{"formula": "NbTaN2", "sg": "Ama2", "case": "biaxially strained by -1.6% in the (100) plane", "xc": "DFT-PBE", "calculated band gap [eV]": 0.0}
{"formula": "AuLi2", "sg": "R3m", "xc": "PW91", "cell volume per atom [Å3/atom]": 18}